Relaxed structures from a DFT study of CO adsorbed on Al/Ir-terminated IrAl(110) precovered with 6.8 Al(CH3) per nm²

They can include metastable forms and reference structures, such as a clean host or a free molecule. Learned potentials proposed many of the starting structures, and made any amorphous part.

A slab (Al39C7H21Ir32), relaxed in rev-vdW-DF2 with the first 32 atoms held:
99
Lattice="10.4141 0 0 -3.4714 9.8185 0 0 0 25" pbc="T T F"
Ir 0.868 1.227 6
Al 3.471 1.227 6
Ir 6.075 1.227 6
Al 8.678 1.227 6
Al 0 3.682 6
Ir 2.603 3.682 6
Al 5.207 3.682 6
Ir 7.81 3.682 6
Ir -0.868 6.136 6
Al 1.736 6.136 6
Ir 4.339 6.136 6
Al 6.943 6.136 6
Al -1.736 8.591 6
Ir 0.868 8.591 6
Al 3.471 8.591 6
Ir 6.075 8.591 6
Al 0 0 8.126
Ir 2.603 0 8.126
Al 5.207 0 8.126
Ir 7.81 0 8.126
Ir -0.868 2.455 8.126
Al 1.736 2.455 8.126
Ir 4.339 2.455 8.126
Al 6.943 2.455 8.126
Al -1.736 4.909 8.126
Ir 0.868 4.909 8.126
Al 3.471 4.909 8.126
Ir 6.075 4.909 8.126
Ir -2.603 7.364 8.126
Al 0 7.364 8.126
Ir 2.603 7.364 8.126
Al 5.207 7.364 8.126
Al 3.47 1.229 10.236
Al 0.002 3.687 10.238
Al 5.209 3.681 10.239
Al 1.738 6.134 10.224
Al 6.941 6.138 10.235
Al -1.737 8.593 10.239
Al 3.467 8.587 10.236
Ir 0.864 1.225 10.28
Ir 6.075 1.226 10.278
Al 8.679 1.227 10.252
Ir 2.635 3.671 10.258
Ir 7.812 3.683 10.278
Ir 4.36 6.11 10.257
Ir -0.892 6.159 10.257
Ir 0.838 8.607 10.256
Ir 6.076 8.596 10.279
Al 1.723 2.485 12.346
Ir 0.842 4.876 12.335
Ir 2.624 7.396 12.331
Al 5.172 7.366 12.344
Al 6.966 2.439 12.351
Al -1.734 4.925 12.379
Al 0.084 7.303 12.394
Al -3.463 9.812 12.385
Al 1.721 9.812 12.375
Ir 7.811 0.002 12.511
Ir 9.543 2.45 12.509
Ir 4.338 2.467 12.476
Ir 6.065 4.911 12.475
Al 3.401 4.959 12.463
Ir -2.596 7.366 12.48
Ir -0.866 9.814 12.483
Al 8.76 1.165 14.44
Al 3.298 1.358 14.397
Al 5.401 3.55 14.398
Al 0.066 3.883 14.366
Al 6.756 6.269 14.395
Al -1.538 8.452 14.407
Al 3.285 8.462 14.364
C 2.926 1.669 16.311
C 5.894 3.219 16.283
C -0.017 4.203 16.307
C 6.325 6.553 16.301
C -1.153 8.174 16.32
C 2.914 8.423 16.299
C 9.061 0.983 16.378
H 5.937 2.138 16.487
H 2.894 2.748 16.529
H 6.884 3.645 16.508
H 5.337 6.134 16.547
H -1.112 7.097 16.546
H 6.307 7.629 16.535
H 2.078 7.727 16.481
H -0.269 0.983 16.581
H 1.959 1.234 16.605
H -1.056 4.386 16.632
H 0.574 5.101 16.553
H -0.18 8.611 16.591
H 2.628 9.412 16.692
H 8.641 0.054 16.787
H 8.63 1.823 16.946
H 0.368 3.367 16.909
H 3.772 8.072 16.892
H 3.693 1.225 16.966
H 5.181 3.657 16.998
H 7.058 6.086 16.977
H -1.911 8.62 16.982

A slab (Al39C7H21Ir32), relaxed in rev-vdW-DF2 with the first 32 atoms held:
99
Lattice="10.4141 0 0 -3.4714 9.8185 0 0 0 25" pbc="T T F"
Ir 0.868 1.227 6
Al 3.471 1.227 6
Ir 6.075 1.227 6
Al 8.678 1.227 6
Al 0 3.682 6
Ir 2.603 3.682 6
Al 5.207 3.682 6
Ir 7.81 3.682 6
Ir -0.868 6.136 6
Al 1.736 6.136 6
Ir 4.339 6.136 6
Al 6.943 6.136 6
Al -1.736 8.591 6
Ir 0.868 8.591 6
Al 3.471 8.591 6
Ir 6.075 8.591 6
Al 0 0 8.126
Ir 2.603 0 8.126
Al 5.207 0 8.126
Ir 7.81 0 8.126
Ir -0.868 2.455 8.126
Al 1.736 2.455 8.126
Ir 4.339 2.455 8.126
Al 6.943 2.455 8.126
Al -1.736 4.909 8.126
Ir 0.868 4.909 8.126
Al 3.471 4.909 8.126
Ir 6.075 4.909 8.126
Ir -2.603 7.364 8.126
Al 0 7.364 8.126
Ir 2.603 7.364 8.126
Al 5.207 7.364 8.126
Al 3.473 1.227 10.239
Al 8.681 1.232 10.237
Al 0.002 3.679 10.224
Al 5.206 3.683 10.235
Al 1.732 6.132 10.236
Al 6.941 6.138 10.239
Al -1.737 8.593 10.236
Ir 0.9 1.216 10.258
Ir 6.076 1.228 10.278
Ir 2.625 3.655 10.257
Ir 7.786 3.704 10.256
Ir 4.34 6.141 10.28
Ir -0.897 6.152 10.256
Ir 0.868 8.59 10.278
Al 3.472 8.591 10.253
Ir 6.071 8.589 10.28
Al 10.401 0.03 12.345
Ir 9.52 2.421 12.334
Ir 0.888 4.942 12.331
Al 3.437 4.912 12.344
Al 6.945 2.47 12.379
Al -1.651 4.848 12.393
Al -0.014 7.357 12.376
Al 5.215 7.358 12.386
Al 1.759 9.803 12.351
Ir 2.602 0.013 12.476
Al 1.665 2.504 12.463
Ir 4.329 2.457 12.476
Ir 6.083 4.912 12.48
Ir -2.601 7.36 12.482
Ir 2.604 7.365 12.512
Ir 4.336 9.814 12.509
Al 3.665 1.095 14.398
Al 8.745 1.428 14.365
Al 5.023 3.814 14.395
Al 1.551 6.005 14.364
Al 7.143 5.997 14.406
Al 3.552 8.53 14.44
Al -1.909 8.722 14.397
C 4.16 0.762 16.282
C 8.668 1.748 16.307
C 4.599 4.098 16.302
C 7.536 5.716 16.318
C 1.184 5.956 16.299
C -2.281 9.031 16.311
C 3.851 8.351 16.379
H 1.163 0.291 16.532
H 5.151 1.187 16.507
H 7.572 4.639 16.543
H 0.36 5.247 16.482
H 4.584 5.173 16.538
H 0.73 9.499 16.487
H 7.63 1.934 16.634
H 9.261 2.644 16.552
H 3.611 3.68 16.552
H -1.901 6.146 16.582
H 4.935 8.323 16.579
H 7.163 8.601 16.603
H 0.881 6.941 16.694
H 3.408 7.435 16.795
H 9.05 0.91 16.908
H 2.048 5.62 16.891
H 3.445 9.205 16.942
H 3.447 1.201 16.997
H 5.333 3.629 16.976
H 6.785 6.167 16.984
H -1.518 8.582 16.966

A slab (Al39C7H21Ir32), relaxed in rev-vdW-DF2 with the first 32 atoms held:
99
Lattice="10.4141 0 0 -3.4714 9.8185 0 0 0 25" pbc="T T F"
Ir 0.868 1.227 6
Al 3.471 1.227 6
Ir 6.075 1.227 6
Al 8.678 1.227 6
Al 0 3.682 6
Ir 2.603 3.682 6
Al 5.207 3.682 6
Ir 7.81 3.682 6
Ir -0.868 6.136 6
Al 1.736 6.136 6
Ir 4.339 6.136 6
Al 6.943 6.136 6
Al -1.736 8.591 6
Ir 0.868 8.591 6
Al 3.471 8.591 6
Ir 6.075 8.591 6
Al 0 0 8.126
Ir 2.603 0 8.126
Al 5.207 0 8.126
Ir 7.81 0 8.126
Ir -0.868 2.455 8.126
Al 1.736 2.455 8.126
Ir 4.339 2.455 8.126
Al 6.943 2.455 8.126
Al -1.736 4.909 8.126
Ir 0.868 4.909 8.126
Al 3.471 4.909 8.126
Ir 6.075 4.909 8.126
Ir -2.603 7.364 8.126
Al 0 7.364 8.126
Ir 2.603 7.364 8.126
Al 5.207 7.364 8.126
Al 3.47 1.228 10.235
Al 0.002 3.687 10.236
Al 5.208 3.681 10.239
Al 1.739 6.135 10.224
Al 6.941 6.137 10.236
Al -1.738 8.592 10.239
Al 3.467 8.587 10.237
Ir 0.864 1.225 10.279
Ir 6.074 1.226 10.278
Al 8.679 1.227 10.253
Ir 2.636 3.671 10.257
Ir 7.812 3.682 10.278
Ir 4.36 6.11 10.258
Ir -0.893 6.159 10.256
Ir 0.839 8.607 10.256
Ir 6.076 8.595 10.28
Al 1.721 2.487 12.343
Ir 0.844 4.879 12.331
Ir 2.626 7.399 12.334
Al 5.174 7.366 12.346
Al 6.965 2.438 12.352
Al -1.734 4.925 12.375
Al 0.085 7.304 12.393
Al -3.463 9.813 12.386
Al 1.722 9.811 12.379
Ir 7.814 0.005 12.51
Ir 4.333 2.463 12.475
Ir 9.545 2.453 12.512
Ir 6.062 4.906 12.476
Al 3.401 4.959 12.463
Ir -2.599 7.364 12.483
Ir -0.868 9.811 12.48
Al 8.762 1.172 14.44
Al 3.283 1.36 14.395
Al 5.394 3.544 14.398
Al 0.06 3.901 14.364
Al 6.762 6.257 14.397
Al -1.539 8.451 14.406
Al 3.304 8.461 14.366
C 2.867 1.673 16.299
C 5.868 3.19 16.284
C -0.026 4.269 16.298
C 6.346 6.504 16.311
C -1.147 8.182 16.32
C 2.975 8.426 16.307
C 9.028 0.952 16.38
H 1.844 1.335 16.53
H 5.794 2.115 16.51
H 2.935 2.744 16.546
H 6.902 3.508 16.49
H 0.356 5.287 16.478
H 5.318 6.174 16.53
H -0.117 8.501 16.544
H -1.236 7.12 16.592
H 2.33 7.566 16.551
H 6.431 7.562 16.604
H 2.451 9.341 16.634
H 5.941 9.757 16.582
H -1.056 4.216 16.69
H 9.745 1.674 16.795
H 8.087 1.053 16.942
H 0.586 3.575 16.894
H 3.893 8.346 16.909
H 3.547 1.135 16.978
H 5.217 3.719 16.997
H 7.02 5.931 16.966
H -1.818 8.75 16.982

A slab (Al39C7H21Ir32), relaxed in rev-vdW-DF2 with the first 32 atoms held:
99
Lattice="10.4141 0 0 -3.4714 9.8185 0 0 0 25" pbc="T T F"
Ir 0.868 1.227 6
Al 3.471 1.227 6
Ir 6.075 1.227 6
Al 8.678 1.227 6
Al 0 3.682 6
Ir 2.603 3.682 6
Al 5.207 3.682 6
Ir 7.81 3.682 6
Ir -0.868 6.136 6
Al 1.736 6.136 6
Ir 4.339 6.136 6
Al 6.943 6.136 6
Al -1.736 8.591 6
Ir 0.868 8.591 6
Al 3.471 8.591 6
Ir 6.075 8.591 6
Al 0 0 8.126
Ir 2.603 0 8.126
Al 5.207 0 8.126
Ir 7.81 0 8.126
Ir -0.868 2.455 8.126
Al 1.736 2.455 8.126
Ir 4.339 2.455 8.126
Al 6.943 2.455 8.126
Al -1.736 4.909 8.126
Ir 0.868 4.909 8.126
Al 3.471 4.909 8.126
Ir 6.075 4.909 8.126
Ir -2.603 7.364 8.126
Al 0 7.364 8.126
Ir 2.603 7.364 8.126
Al 5.207 7.364 8.126
Al 3.469 1.226 10.238
Al 0 3.679 10.238
Al 5.21 3.681 10.239
Al 1.736 6.134 10.217
Ir 4.365 6.114 10.25
Al 6.943 6.137 10.237
Ir -0.894 6.155 10.249
Al -1.739 8.595 10.239
Ir 0.839 8.609 10.248
Al 3.474 8.593 10.233
Ir 0.866 1.223 10.293
Ir 6.078 1.231 10.281
Al 8.681 1.229 10.259
Ir 2.631 3.664 10.252
Ir 7.809 3.682 10.289
Ir 6.078 8.599 10.284
Ir 0.837 4.864 12.327
Ir 2.635 7.407 12.323
Al 1.743 2.462 12.381
Al 6.928 2.468 12.387
Al -1.725 4.921 12.392
Al 3.376 4.974 12.371
Al 0.098 7.291 12.353
Al 5.189 7.367 12.35
Al -3.468 9.817 12.432
Al 1.742 9.799 12.357
Ir 7.818 0.014 12.51
Ir 9.54 2.449 12.513
Ir 4.332 2.462 12.475
Ir 6.06 4.917 12.492
Ir -2.592 7.365 12.466
Ir -0.86 9.801 12.492
Al 3.567 1.166 14.41
Al 8.567 1.31 14.441
Al 0.146 3.829 14.365
Al 4.95 3.849 14.399
Al 6.848 6.231 14.406
Al -1.441 8.359 14.391
Al 3.371 8.418 14.36
C -0.743 7.727 16.128
H 0.357 7.781 16.083
C 4.261 4.261 16.201
H 3.938 5.313 16.194
C 0.344 3.95 16.32
H -1.011 6.673 16.281
C 3.276 8.242 16.32
C 3.81 1.051 16.367
C 8.259 1.54 16.374
H 3.38 3.65 16.437
C 6.681 6.488 16.358
H 1.13 4.683 16.562
H 2.858 7.259 16.589
H 4 0.02 16.686
H 7.28 1.135 16.672
H 4.645 1.675 16.716
H 8.287 2.605 16.65
H 5.635 6.426 16.68
H 7.073 7.465 16.677
H 0.618 2.985 16.779
H -0.584 4.286 16.81
H 4.26 8.343 16.804
H 2.62 9.009 16.759
H 2.906 1.392 16.901
H 7.237 5.716 16.918
H 9.021 1.028 16.985
H 4.988 4.139 17.017
H -1.074 8.288 17.015

A slab (Al39C8H21Ir32O), relaxed in rev-vdW-DF2 with the first 32 atoms held:
101
Lattice="10.4141 0 0 -3.4714 9.8185 0 0 0 25" pbc="T T F"
Ir 0.868 1.227 6
Al 3.471 1.227 6
Ir 6.075 1.227 6
Al 8.678 1.227 6
Al 0 3.682 6
Ir 2.603 3.682 6
Al 5.207 3.682 6
Ir 7.81 3.682 6
Ir -0.868 6.136 6
Al 1.736 6.136 6
Ir 4.339 6.136 6
Al 6.943 6.136 6
Al -1.736 8.591 6
Ir 0.868 8.591 6
Al 3.471 8.591 6
Ir 6.075 8.591 6
Al 0 0 8.126
Ir 2.603 0 8.126
Al 5.207 0 8.126
Ir 7.81 0 8.126
Ir -0.868 2.455 8.126
Al 1.736 2.455 8.126
Ir 4.339 2.455 8.126
Al 6.943 2.455 8.126
Al -1.736 4.909 8.126
Ir 0.868 4.909 8.126
Al 3.471 4.909 8.126
Ir 6.075 4.909 8.126
Ir -2.603 7.364 8.126
Al 0 7.364 8.126
Ir 2.603 7.364 8.126
Al 5.207 7.364 8.126
Al 3.474 1.225 10.243
Al 8.682 1.228 10.232
Al 0.006 3.678 10.232
Al 5.211 3.683 10.23
Al 1.736 6.133 10.233
Al 6.944 6.135 10.2
Al -1.736 8.587 10.229
Al 3.461 8.599 10.225
Ir 0.876 1.222 10.29
Ir 6.076 1.234 10.291
Ir 2.611 3.677 10.29
Ir 7.808 3.679 10.278
Ir -0.866 6.14 10.278
Ir 4.337 6.138 10.267
Ir 0.862 8.588 10.291
Ir 6.072 8.592 10.266
Al 5.138 7.412 12.329
Al -3.454 9.782 12.349
Al 5.182 0.018 12.36
Al 1.736 2.454 12.379
Al 6.97 2.465 12.383
Al -1.71 4.89 12.353
Al 3.51 4.905 12.352
Al 0 7.334 12.38
Ir 7.811 0.004 12.477
Ir -0.858 2.448 12.483
Ir 4.366 2.483 12.5
Ir 0.877 4.902 12.486
Ir 6.136 4.986 12.495
Ir 7.758 7.28 12.491
Ir 2.6 7.364 12.478
Ir -0.887 9.783 12.5
C 6.587 6.391 13.942
Al 8.873 1.082 14.405
Al 3.363 1.302 14.409
Al 5.38 3.642 14.405
Al -0.124 3.768 14.419
Al 1.93 6.007 14.407
Al -1.636 8.433 14.402
Al 3.297 8.717 14.405
O 6.298 6.599 15.101
C 9.305 0.715 16.295
C 5.775 3.664 16.326
C -0.476 4.003 16.344
C 2.399 5.743 16.305
C -1.518 8.031 16.319
C 2.843 9.048 16.297
C 3.087 1.502 16.353
H 6.361 0.305 16.528
H -0.104 1.086 16.544
H 6.639 4.319 16.511
H 3.433 6.079 16.487
H -1.731 6.963 16.474
H 1.823 8.697 16.52
H 5.811 9.448 16.483
H 3.03 2.565 16.634
H 8.926 3.65 16.596
H 2.329 4.682 16.588
H -0.406 5.063 16.63
H 2.162 1.01 16.688
H 5.999 2.655 16.708
H -0.526 8.265 16.734
H 3.917 1.062 16.928
H 4.934 4.058 16.917
H -2.263 8.595 16.902
H 8.602 1.189 16.997
H 0.232 3.446 16.976
H 1.744 6.304 16.989
H 3.526 8.533 16.989

A slab (Al39C8H21Ir32O), relaxed in rev-vdW-DF2 with the first 32 atoms held:
101
Lattice="10.4141 0 0 -3.4714 9.8185 0 0 0 25" pbc="T T F"
Ir 0.868 1.227 6
Al 3.471 1.227 6
Ir 6.075 1.227 6
Al 8.678 1.227 6
Al 0 3.682 6
Ir 2.603 3.682 6
Al 5.207 3.682 6
Ir 7.81 3.682 6
Ir -0.868 6.136 6
Al 1.736 6.136 6
Ir 4.339 6.136 6
Al 6.943 6.136 6
Al -1.736 8.591 6
Ir 0.868 8.591 6
Al 3.471 8.591 6
Ir 6.075 8.591 6
Al 0 0 8.126
Ir 2.603 0 8.126
Al 5.207 0 8.126
Ir 7.81 0 8.126
Ir -0.868 2.455 8.126
Al 1.736 2.455 8.126
Ir 4.339 2.455 8.126
Al 6.943 2.455 8.126
Al -1.736 4.909 8.126
Ir 0.868 4.909 8.126
Al 3.471 4.909 8.126
Ir 6.075 4.909 8.126
Ir -2.603 7.364 8.126
Al 0 7.364 8.126
Ir 2.603 7.364 8.126
Al 5.207 7.364 8.126
Al 3.47 1.229 10.235
Al 0.003 3.688 10.237
Al 5.208 3.681 10.239
Al 1.739 6.135 10.225
Al 6.94 6.137 10.236
Al -1.738 8.592 10.239
Al 3.467 8.587 10.238
Ir 0.864 1.225 10.279
Ir 6.074 1.226 10.277
Al 8.679 1.227 10.251
Ir 2.635 3.671 10.258
Ir 7.812 3.683 10.277
Ir 4.36 6.11 10.259
Ir -0.893 6.16 10.257
Ir 0.838 8.606 10.257
Ir 6.076 8.595 10.279
Al 1.721 2.487 12.345
Ir 0.843 4.879 12.334
Ir 2.626 7.4 12.336
Al 5.174 7.366 12.348
Al 6.965 2.438 12.35
Al -1.736 4.925 12.374
Al 0.085 7.305 12.396
Al -3.463 9.812 12.382
Al 1.721 9.813 12.376
Ir 7.814 0.005 12.506
Ir 4.335 2.465 12.474
Ir 9.544 2.452 12.508
Ir 6.062 4.906 12.475
Al 3.401 4.959 12.466
Ir -2.599 7.364 12.484
Ir -0.868 9.812 12.481
Al 8.773 1.163 14.436
Al 3.29 1.359 14.395
Al 5.399 3.542 14.398
Al 0.05 3.897 14.364
Al 6.764 6.254 14.397
Al -1.544 8.456 14.408
Al 3.296 8.474 14.364
C 2.892 1.676 16.303
C 5.9 3.173 16.273
C -0.073 4.242 16.3
C 6.348 6.491 16.312
C -1.166 8.194 16.325
C 2.948 8.485 16.303
C 9.064 0.928 16.372
H 5.84 2.094 16.489
H 2.948 2.751 16.534
H 6.933 3.501 16.471
H 0.26 5.274 16.496
H 5.323 6.147 16.524
H 2.197 7.713 16.534
H 1.879 1.323 16.551
H -1.237 7.13 16.597
H 6.423 7.548 16.61
H -0.146 8.535 16.564
H 2.547 9.459 16.634
H 5.825 9.691 16.588
H -0.52 1.542 16.747
H -1.102 4.133 16.683
H 0.567 3.568 16.891
H 3.844 8.282 16.908
H 3.591 1.156 16.976
H 8.169 1.185 16.96
H 5.247 3.689 16.992
H 7.027 5.92 16.965
H -1.858 8.748 16.978
C 3.008 5.241 17.97
O 2.669 5.487 19.024

A slab (Al39C8H21Ir32O), relaxed in rev-vdW-DF2 with the first 32 atoms held:
101
Lattice="10.4141 0 0 -3.4714 9.8185 0 0 0 25" pbc="T T F"
Ir 0.868 1.227 6
Al 3.471 1.227 6
Ir 6.075 1.227 6
Al 8.678 1.227 6
Al 0 3.682 6
Ir 2.603 3.682 6
Al 5.207 3.682 6
Ir 7.81 3.682 6
Ir -0.868 6.136 6
Al 1.736 6.136 6
Ir 4.339 6.136 6
Al 6.943 6.136 6
Al -1.736 8.591 6
Ir 0.868 8.591 6
Al 3.471 8.591 6
Ir 6.075 8.591 6
Al 0 0 8.126
Ir 2.603 0 8.126
Al 5.207 0 8.126
Ir 7.81 0 8.126
Ir -0.868 2.455 8.126
Al 1.736 2.455 8.126
Ir 4.339 2.455 8.126
Al 6.943 2.455 8.126
Al -1.736 4.909 8.126
Ir 0.868 4.909 8.126
Al 3.471 4.909 8.126
Ir 6.075 4.909 8.126
Ir -2.603 7.364 8.126
Al 0 7.364 8.126
Ir 2.603 7.364 8.126
Al 5.207 7.364 8.126
Ir 0.854 1.231 10.226
Al 3.471 1.236 10.239
Al 8.678 1.221 10.239
Al 0.002 3.678 10.233
Al 1.742 6.133 10.234
Al -1.737 8.585 10.228
Ir 0.895 8.581 10.244
Al 3.477 8.603 10.237
Ir 6.048 1.256 10.299
Ir 2.619 3.675 10.286
Al 5.207 3.691 10.256
Ir 7.799 3.678 10.271
Ir -0.862 6.13 10.274
Ir 4.34 6.138 10.264
Al 6.941 6.13 10.258
Ir 6.087 8.584 10.263
Ir -0.902 9.768 12.307
Al 5.132 0.008 12.365
Al 10.398 0.017 12.426
Al 1.687 2.377 12.357
Al 6.964 2.437 12.367
Ir -0.832 2.464 12.422
Al 3.518 4.93 12.362
Al 8.663 4.921 12.358
Al 0.012 7.359 12.375
Al 5.201 7.381 12.37
Ir 4.352 9.792 12.432
Ir 0.897 4.907 12.459
Ir 6.064 4.921 12.509
Ir -2.601 7.365 12.484
Ir 2.597 7.376 12.462
Ir 4.253 2.456 12.66
Al 8.258 1.544 14.442
C 3.535 2.367 14.372
Al -0.133 3.759 14.378
Al 1.901 6.029 14.397
Al 6.792 6.274 14.428
Al -1.573 8.703 14.357
Al 3.337 8.733 14.383
Al 6.055 3.306 14.567
O 2.925 2.292 15.372
C 9.088 1 16.182
H -0.275 1.329 16.229
C -0.649 4.2 16.233
C 2.273 5.766 16.311
C 6.489 6.634 16.339
C -1.241 8.782 16.291
C 2.852 9.038 16.269
H 5.619 9.721 16.275
H -0.65 5.293 16.378
H 6.314 0.3 16.484
C 5.531 3.419 16.478
H 8.754 3.824 16.457
H 6.467 7.717 16.534
H 1.848 8.641 16.48
H -0.398 9.465 16.481
H 2.279 4.692 16.551
H 3.259 6.18 16.572
H 4.661 4.061 16.675
H 5.539 6.199 16.681
H -0.998 7.797 16.722
H 5.282 2.405 16.831
H -2.111 9.174 16.84
H 0.032 3.768 16.981
H 7.287 6.208 16.969
H 1.533 6.252 16.964
H 3.553 8.571 16.979
H 8.573 1.403 17.067
H 6.375 3.783 17.084

A slab (Al39C8H21Ir32O), relaxed in rev-vdW-DF2 with the first 32 atoms held:
101
Lattice="10.4141 0 0 -3.4714 9.8185 0 0 0 25" pbc="T T F"
Ir 0.868 1.227 6
Al 3.471 1.227 6
Ir 6.075 1.227 6
Al 8.678 1.227 6
Al 0 3.682 6
Ir 2.603 3.682 6
Al 5.207 3.682 6
Ir 7.81 3.682 6
Ir -0.868 6.136 6
Al 1.736 6.136 6
Ir 4.339 6.136 6
Al 6.943 6.136 6
Al -1.736 8.591 6
Ir 0.868 8.591 6
Al 3.471 8.591 6
Ir 6.075 8.591 6
Al 0 0 8.126
Ir 2.603 0 8.126
Al 5.207 0 8.126
Ir 7.81 0 8.126
Ir -0.868 2.455 8.126
Al 1.736 2.455 8.126
Ir 4.339 2.455 8.126
Al 6.943 2.455 8.126
Al -1.736 4.909 8.126
Ir 0.868 4.909 8.126
Al 3.471 4.909 8.126
Ir 6.075 4.909 8.126
Ir -2.603 7.364 8.126
Al 0 7.364 8.126
Ir 2.603 7.364 8.126
Al 5.207 7.364 8.126
Al 3.47 1.229 10.235
Al 0.003 3.688 10.238
Al 5.208 3.681 10.239
Al 1.739 6.134 10.226
Al 6.941 6.137 10.235
Al -1.737 8.592 10.239
Al 3.467 8.586 10.237
Ir 0.865 1.225 10.279
Ir 6.075 1.226 10.277
Al 8.679 1.227 10.25
Ir 2.635 3.671 10.259
Ir 7.812 3.683 10.277
Ir 4.36 6.11 10.258
Ir -0.892 6.159 10.257
Ir 0.838 8.606 10.257
Ir 6.076 8.595 10.279
Al 1.723 2.485 12.348
Ir 0.842 4.876 12.337
Ir 2.625 7.398 12.336
Al 5.173 7.366 12.346
Al 6.966 2.438 12.35
Al -1.735 4.924 12.375
Al 0.085 7.304 12.396
Al -3.461 9.811 12.381
Al 1.722 9.813 12.374
Ir 7.814 0.004 12.506
Ir 9.543 2.45 12.505
Ir 4.337 2.466 12.475
Ir 6.064 4.909 12.474
Al 3.401 4.959 12.465
Ir -2.598 7.365 12.482
Ir -0.866 9.813 12.483
Al 8.778 1.156 14.435
Al 3.302 1.354 14.397
Al 5.401 3.547 14.397
Al 0.049 3.887 14.363
Al 6.762 6.259 14.396
Al -1.544 8.456 14.408
Al 3.29 8.476 14.363
C 2.939 1.66 16.313
C 5.908 3.197 16.274
C -0.078 4.201 16.304
C 6.343 6.516 16.307
C -1.17 8.186 16.325
C 2.944 8.486 16.303
C 9.093 0.947 16.369
H 5.917 2.114 16.475
H 2.943 2.737 16.542
H 6.916 3.588 16.481
H 0.294 5.214 16.528
H 5.342 6.123 16.543
H 2.071 7.847 16.513
H -0.292 1.243 16.628
H 1.957 1.253 16.6
H -1.179 7.114 16.572
H 6.362 7.585 16.571
H -0.179 8.585 16.588
H -1.118 4.133 16.665
H 2.728 9.498 16.685
H 5.474 9.725 16.694
H 0.516 3.486 16.894
H 3.792 8.095 16.886
H 3.688 1.184 16.964
H 8.417 1.577 16.969
H 5.222 3.658 17
H 7.06 6.007 16.97
H -1.907 8.679 16.978
O 3.139 5.14 18.119
C 2.325 5.713 18.665

A slab (Al39C7H21Ir32), relaxed in rev-vdW-DF2 with the first 32 atoms held:
99
Lattice="10.4141 0 0 -3.4714 9.8185 0 0 0 25" pbc="T T F"
Ir 0.868 1.227 6
Al 3.471 1.227 6
Ir 6.075 1.227 6
Al 8.678 1.227 6
Al 0 3.682 6
Ir 2.603 3.682 6
Al 5.207 3.682 6
Ir 7.81 3.682 6
Ir -0.868 6.136 6
Al 1.736 6.136 6
Ir 4.339 6.136 6
Al 6.943 6.136 6
Al -1.736 8.591 6
Ir 0.868 8.591 6
Al 3.471 8.591 6
Ir 6.075 8.591 6
Al 0 0 8.126
Ir 2.603 0 8.126
Al 5.207 0 8.126
Ir 7.81 0 8.126
Ir -0.868 2.455 8.126
Al 1.736 2.455 8.126
Ir 4.339 2.455 8.126
Al 6.943 2.455 8.126
Al -1.736 4.909 8.126
Ir 0.868 4.909 8.126
Al 3.471 4.909 8.126
Ir 6.075 4.909 8.126
Ir -2.603 7.364 8.126
Al 0 7.364 8.126
Ir 2.603 7.364 8.126
Al 5.207 7.364 8.126
Al 3.468 1.228 10.224
Al 8.68 1.227 10.236
Al -0.001 3.683 10.239
Al 5.204 3.676 10.236
Al 1.737 6.136 10.235
Al -1.732 8.595 10.237
Al 3.473 8.59 10.24
Ir 6.1 1.204 10.256
Ir 0.847 1.254 10.258
Ir 2.571 3.693 10.257
Ir 7.809 3.682 10.278
Ir -0.868 6.138 10.278
Ir 4.343 6.139 10.28
Al 6.942 6.137 10.253
Ir 0.897 8.575 10.257
Ir 6.074 8.587 10.28
Ir 4.363 2.484 12.33
Al 3.485 4.877 12.344
Al -3.439 9.816 12.345
Ir -0.891 9.783 12.334
Al 5.122 0.06 12.394
Al 6.941 2.439 12.375
Al 8.656 4.926 12.351
Al 0.014 7.371 12.379
Al 5.199 7.369 12.386
Ir 7.806 0.001 12.483
Al 1.805 2.405 12.464
Ir -0.855 2.458 12.476
Ir 0.873 4.901 12.476
Ir 6.076 4.91 12.512
Ir 2.603 7.372 12.481
Ir 7.807 7.359 12.51
Al 8.862 1.107 14.397
Al 5.145 3.461 14.364
Al -0.192 3.823 14.398
Al 1.921 6.006 14.396
Al 6.859 6.191 14.441
Al -1.57 8.723 14.366
Al 3.274 8.732 14.407
C 9.284 0.862 16.311
C 5.225 3.089 16.297
C -0.676 4.183 16.28
C 2.329 5.695 16.303
C -1.243 8.764 16.307
C 2.884 9.004 16.321
C 6.588 6.411 16.38
H -0.102 1.192 16.525
H 4.843 2.071 16.473
H 8.701 3.867 16.48
H -0.604 5.259 16.502
H 3.353 6.027 16.536
H 1.85 8.696 16.543
H 6.454 0.246 16.595
H 2.252 4.626 16.552
H 6.15 7.406 16.574
H -0.698 7.861 16.633
H -0.618 9.638 16.552
H 5.728 9.624 16.605
H 6.254 3.141 16.692
H 5.91 5.657 16.803
H 4.611 3.781 16.892
H 7.534 6.365 16.94
H -2.162 8.821 16.909
H 8.612 1.436 16.967
H -0.032 3.656 17
H 1.65 6.24 16.978
H 3.548 8.428 16.983
